1. HfZrO4 in Pc, La on Hf's site next to Sc on Hf's site, an ordered alloy: HSE06 hybrid DFT (remark: the host may rearrange around La_Hf–Sc_Hf(+1); the host may rearrange around La_Hf–Sc_Hf(0)) (+1/0) level relative to the valence band maximum 0.52 eV, (+1/0) level's depth below the conduction band minimum 5.06 eV
2. Sr2DyNbO6 in P21/c, Mg on Dy's site, in the growth that favours it most: r²SCAN with HSE06 band edges defect formation energy of the +2 charge state for E_F at the valence band edge -0.65 eV, defect formation energy of the +1 charge state for E_F at the valence band edge 0.34 eV, defect formation energy of the 0 charge state for E_F at the valence band edge 1.34 eV, defect formation energy of the -1 charge state for E_F at the valence band edge 2.42 eV
3. rock-salt NaBr, neutral Br vacancy, q = 0, unpaired electrons: 1: HSE06 hybrid DFT (remark: this method missed its lab check) formation energy relative to ½ Br2(g) 4.25 eV
4. η-Al2NiTi3N, (111) surface plane, terminated by 3 Al, with 3 Ti beneath: r2SCAN meta-GGA vacuum work function 4.37 eV